monoclinic HfO$_{2}$ (space group P2$_{1}$/c), Nb$_{Hf}$–Si$_{Hf}$, charge -2, spin 1/2, about C1 symmetry, nucleus: Si with 3 O at 1.65 to 1.70 Å, part of the defect, 3.71 Å from the atom with the most spin by r²SCAN on HSE06 geometries (remark: may be spin-contaminated) -> local spin population from Voronoi analysis -0.598 electrons
A-La$_{2}$O$_{3}$, F$_{O}$–Si$_{La}$, charge +1, spin 1/2, on the O site with 6 La at a mean 2.73 Å, about C1 symmetry, nucleus: La with 6 O at 2.33 to 2.83 Å and 1 F at 2.73 Å, with the most spin by r²SCAN on HSE06 geometries (remark: this charge is never the stable one; the cell is far too small for this state) -> local spin population from Voronoi analysis 0.149 electrons